First-principles data

compound; symmetry; functional; remark; net magnetic moment μ [μB/atom]
InBr3; R-3m; r²SCAN; -; 0.00
WFe2B2; Cmmm; r²SCAN; the magnetic order is undecided; 0.75
NaLiTe; Pnma; r2SCAN+rVV10; -; 0.00
TiTa4Fe6Sb5; R3m; r²SCAN; -; 0.06
TlIn8Pb2; I4/mmm; r²SCAN; -; 0.00
KCr(TeO3)2; R3; r2SCAN+U; -; 0.00
Li4Te; R-3m; r2SCAN+rVV10; -; 0.00
SrGe2As2; R-3m; r²SCAN; -; 0.00
Fe6O7; P21/c; r2SCAN+U; -; 0.00
Hf2BiS; P63/mmc; r²SCAN; -; 0.00
Sc3BN; Imm2; r²SCAN; the magnetic order is undecided; 0.18
monoclinic InGaO3; C2/m; r²SCAN; -; 0.00